DFT results

| crystal | space group | functional | largest spin moment within a sphere [μB] |
|---|---|---|---|
| KO8S2V | C2/m | r2SCAN+U | 1.57 |
| niobium vanadium sulfide (NbVS4) | Pm | r2SCAN+rVV10 | 1.13 |
| MnNiAl12 | Amm2 | r2SCAN meta-GGA | 1.60 |
| NaFeS2 | C2/m | r2SCAN+rVV10 | 3.18 |